DFT results

- monoclinic ZrO2, complex formed by an O-site vacancy and a La-on-Zr substitution, charge 0, spin 1/2, on the O site with 3 Zr at a mean 2.09 Å, about C1 symmetry, nucleus: Zr with 6 O at 2.07 to 2.17 Å, 3.6 Å from the atom with the most spin: HSE06 hybrid DFT (remark: hardly checked against measurements for such a metal; much of the isotropic part may be the PAW potential's error; the isotropic part is numerically unsure by about 3 MHz; the orbital term is left out, and may be large; the isotropic part lacks core polarization) a_iso(⁹¹Zr) -84.3 MHz
- ordered Hf0.5Zr0.5O2 (#7), complex formed by a W-on-Hf substitution and a Mg-on-Hf substitution, polar orthorhombic phase, Hf and Zr in alternate (001) planes, charge -2, spin 1, about C1 symmetry, nucleus: Zr with 7 O at 2.03 to 2.26 Å, 3.4 Å from the atom with the most spin: PBEsol on HSE06 geometries (remark: hardly checked against measurements for such a metal; the isotropic part is numerically unsure by about 3 MHz; the isotropic part lacks core polarization) a_iso(⁹¹Zr) -9.16 MHz
- zircon-type ZrSiO4, complex formed by a H interstitial and a La-on-Zr substitution, charge -1, spin 1/2, about C1 symmetry, nucleus: Zr with 8 O at 2.15 to 2.36 Å, with the most spin: r²SCAN on HSE06 geometries (remark: hardly checked against measurements for such a metal; this charge is never the stable one; much of the isotropic part may be the PAW potential's error; the isotropic part is numerically unsure by about 3 MHz; the orbital term is left out, and may be large; the isotropic part lacks core polarization; in a test radical the isotropic part was over 25% off the all-electron value) a_iso(⁹¹Zr) 169 MHz